First-principles data

Compound; Symmetry; Theory; Magnetization M [Bohr magnetons per atom]
CdMn3SeS3; #156; r²SCAN; 0.00
TlNbI4Br2; #1; r²SCAN+rVV10; 0.00
Sc2WC3; #12; r²SCAN; 0.00
Sr16Cu8O23; #2; r²SCAN+U; 0.00
Sc4TiO8; Amm2; DFT-LDA; 0.00
Ag2Pb2Te3; #166; r²SCAN+rVV10; 0.00
Cu3ZnRe6AsTe3S7; #161; r²SCAN; 0.00
LiSc2Ag; #216; r²SCAN; 0.00
Cs(OF2)(PF6); #2; r²SCAN+rVV10; 0.00
Ba4PbBi2; #122; r²SCAN; 0.00
Ru2TiGe; #194; r²SCAN; 0.00
Y4Ta19Bi4Sb6O4; #1; r²SCAN+rVV10; 0.00